Calculated properties

## Cu2Li2CsBr6 (space group P-1)
r²SCAN+rVV10 results
ΔE_f: -1.17 eV atom⁻¹

## CaPt4Si12 (space group Im-3)
r²SCAN results
N(E_F) with SOC: 0.45 per eV per atom
cohesive energy with SOC: 4.98 eV atom⁻¹

## YSmNBr3 (space group C2/m)
r²SCAN+rVV10 shifted to the HSE06 gap results
index of refraction at 589 nm along a principal axis tilted 21° from a: 2.10
n (E ∥ b, λ = 589 nm): 2.14
RI at 589 nm (52° from the c axis): 2.17

## CrMn2F6 (space group P4_2/mnm)
r²SCAN+U results
mean atomic volume: 13.0 A^3/atom

## ordered CaCu2Ge0.5Si1.5 (space group P-4m2)
r²SCAN results
⟨V_Bader⟩(Ca): 13.0 Å^3
⟨V_Bader⟩(Cu): 15.5 Å^3
⟨V_Bader⟩(Ge): 18.8 Å^3
⟨V_Bader⟩(Si): 18.8 Å^3

## molybdenum(IV) telluride (space group P-6m2)
r²SCAN+rVV10 results
in-plane (ab) hole effective mass: 1.3 m0
hole effective mass along [001]: 20 m0

## Rb2CdC2O6 (space group R-3m)
r²SCAN shifted to the HSE06 gap results
optical absorption edge at 1 μm⁻¹ (direct transitions only): 6.03 eV
calculated absorption edge offset above E_g: 1.36 eV
optical absorption edge at 10 μm⁻¹ (direct transitions only): 6.47 eV
α_direct at λ = 589 nm: 0.00 per μm
ideal solar conversion efficiency of a 0.5 micron thick PV cell without phonon-assisted absorption: 0.0 %

## ordered LaIr2In0.5Ga1.5 (space group P-4m2)
r²SCAN results
indium 5s occupation number per atom: 1.1
In 5s-band center vs. E_F (occupied states): -6.29 eV
indium 5p occupation number per atom: 1.9
In 5p-band center vs. E_F (occupied states): -3.75 eV
gallium 4s occupation number per atom: 1.1
Ga 4s-band center vs. E_F (occupied states): -7.07 eV

## K4Y3ScS8 (space group R-3m)
HSE06 results
calculated band gap E_g: 3.09 eV

## TiTl2NaI6 (space group P1)
r²SCAN+U+rVV10 results
average spin moment m_s per Ti site including the moments it induces: 1 μ_B

## RuSrF6 (space group C2)
r²SCAN results
mean Bader charge on strontium atoms: 1.77 e
mean Bader charge on ruthenium atoms: 2.22 e
mean Bader charge on fluorine atoms: -0.67 e

## Ni7ScCa2P3 (space group I-4m2)
r²SCAN results
unscreened free-electron (Drude) plasma energy: 2.70 eV
minimum unscreened ħω_p over polarizations: 1.10 eV
lowest bulk plasmon energy: 16.13 eV
plasmonic quality factor −ε_1/ε_2 at 633 nm: 0.22
opaque-surface solar absorptance α_sol: 44 %
VLT (10 nm film): 30 %